HSE06 on r2SCAN+rVV10 geometries gives a free-standing (110) film of 8 cation layers cut from polar orthorhombic (Pca21) ZrO2 (polar axis c, in-plane lattice relaxed, with areas as cut, bare) (remark: this method missed its lab check; the k-mesh can miss a band edge) an average bulk-referenced IP of the two surfaces of 6.85 eV.

r2SCAN+rVV10 predicts that a vacuum-separated Hf0.5Zr0.5O2 (001) slab containing 6 cation layers and constructed from the monoclinic structure (space group P21/c) (Hf/Zr in alternate layers, double-sided adsorption, 2 NH3 per side, cell area 27 Å²) (remark: not checked against measurements; sensitive to the arrangement of H; the k-mesh can miss a band edge) has an ionization energy of the surface with the higher vacuum level of 4.40 eV and an ionization potential (IP) at the face with the lower vacuum level of 4.23 eV.

r2SCAN+rVV10 gives a freestanding HfO2 membrane with (110) faces and 5 cation layers, derived from the polar oIII polymorph (Pca2_1) (polar axis: c, adsorbates: none) (remark: not checked against measurements; the k-mesh can miss a band edge) an ionization energy of the surface with the higher vacuum level of 5.46 eV, an ionization potential (IP) at the face with the lower vacuum level of 5.36 eV, an electron affinity of the surface with the higher vacuum level of 1.80 eV, an electron affinity of the surface with the lower vacuum level of 1.71 eV and a calculated E_gap (counting any surface states) of 3.66 eV.